low-density a-InGaZnO4 model with ρ = 5.53 g·cm⁻³, O atom (bonded to 2 In and 1 Ga at 1.86 to 2.10 Å) (the lower in coupling of 2 such), defect-free, quenched sample 7
functional: HSE06 on r²SCAN geometries
remark: such values missed their lab check; a learned potential made the glass
¹⁷O quadrupole coupling constant (C_Q): 5.00 MHz